PtHfSe₂Te₂ in P2/m / RPBE (remark: doubtful: it includes the strain energy of another functional's geometry) / formation enthalpy -0.5 eV/atom
Li₃Te₄VO₁₂ in P1 / DFT (r2SCAN) (remark: doubtful: it includes the strain energy of another functional's geometry) / formation enthalpy -1.6 eV/atom
YGa2AlO6 in Cm / DFT (PBEsol) / formation enthalpy -2.6 eV/atom
V₃Ba₃C₂O₁₂ in P6̄2m / PBE+U / formation enthalpy -2.6 eV/atom